First-principles data

Cs₂SnH₅F [I4mm] was studied in LDA, where its volume equals 17.7 Å3/atom.
Within PBEsol, Ni₃Ga [I4/mmm] ([110] axis strained uniaxially by +1.5%) is found to have a volume of 11.0 Å3/atom.
Within PET-OMat-S (machine-learned potential), CdHgS2 [Pna21] (-0.75% biaxial strain in the (001) plane) is found to have a volume of 26.4 Å3/atom.
Within PBEsol, Cd₃MgSe₄ [R3m] is found to have a volume of 27.6 Å3/atom.